Q: What does optB88-vdW//rev-vdW-DF2 give for the reaction Ru(C6H6)(tmm)* → Ru(tmm)* + C6H6* on Ru(0001) precovered with 10.1 H per nm² (1.59 nm² cell, tmm: trimethylenemethane) (remark: the same calculation in rev-vdW-DF2 missed its lab check on clean surfaces' barriers; the search may have missed a lower arrangement of the layer; the clean surface's value is doubtful; DFT didn't follow the whole path)?
A: The transition-state destabilisation relative to the clean surface, both energies referenced to the gas (positive = less stable) is 0.08 eV.